Computed values

We ran r2SCAN on NaSi₁₇ type-II silicon clathrate and found that its states at the Fermi level is 0.13 per eV per atom. When Ga₂Pt₂YCa (P3̄m1) is calculated with r2SCAN, the states at the Fermi level is 0.55 per eV per atom. We ran r2SCAN on In₂Pd₄LaBa (P6̄m2) and found that its states at the Fermi level is 0.44 per eV per atom. We ran r²SCAN+rVV10 on Cu₂SiTe₄ (I4̄2m) and found that its states at the Fermi level is 0.59 per eV per atom. We ran r2SCAN on Co₉Mg₂Y (R3̄m) and found that its states at the Fermi level is 0.66 per eV per atom. When TiBiS₂ (P2/c) is calculated with r2SCAN, the states at the Fermi level is 0.56 per eV per atom. When ZnGe13Si17P (Pm) is calculated with r2SCAN, the states at the Fermi level is 0.12 per eV per atom. When AgNa₂K₃F₉ (C2/m) is calculated with r2SCAN, the states at the Fermi level is 0.49 per eV per atom. When Hf6FeIn2 (P-62m) is calculated with r2SCAN, the states at the Fermi level is 0.85 per eV per atom. When AlCs₂Te₃O₁₂ (R3̄m) is calculated with r2SCAN, the states at the Fermi level is 0.30 per eV per atom. When Al₉NiSr (P6₃/mmc) is calculated with r2SCAN, the states at the Fermi level is 0.28 per eV per atom. When BaLaNi2Sb2 (P-3m1) is calculated with r²SCAN+rVV10, the states at the Fermi level is 0.38 per eV per atom. When Ga₄Y₃Ge₂ (C2/m) is calculated with r2SCAN, the states at the Fermi level is 0.26 per eV per atom. We ran r2SCAN on In₂Mg₃Ba₂ (C2/m) and found that its states at the Fermi level is 0.49 per eV per atom. When CuLa₈Si₂ (C2/m) is calculated with r2SCAN, the states at the Fermi level is 0.95 per eV per atom. When Ni₃Zr₂Si (P6₃/mmc) is calculated with r2SCAN, the states at the Fermi level is 0.77 per eV per atom. We ran r2SCAN on TiZr₂Se₄ (C2/m) and found that its states at the Fermi level is 0.38 per eV per atom. When Pt₅SiAs (P4/mmm) is calculated with r2SCAN, the states at the Fermi level is 0.57 per eV per atom. When Ga₃IrHf₄ (Pmm2) is calculated with r2SCAN, the states at the Fermi level is 0.47 per eV per atom. We ran r²SCAN+rVV10 on PbAg₃Cl₈ (Cm) and found that its states at the Fermi level is 0.37 per eV per atom. We ran r2SCAN on HgNaFr₂F₆ (Fm3̄m) and found that its states at the Fermi level is 0.66 per eV per atom. We ran r2SCAN on Au₂Er₅Sb (I4/mcm) and found that its states at the Fermi level is 0.75 per eV per atom. We ran r²SCAN+rVV10 on YLa₂CaSe₄ (P2/m) and found that its states at the Fermi level is 0.46 per eV per atom. We ran r2SCAN on GaAgMg (P6̄2m) and found that its states at the Fermi level is 0.27 per eV per atom.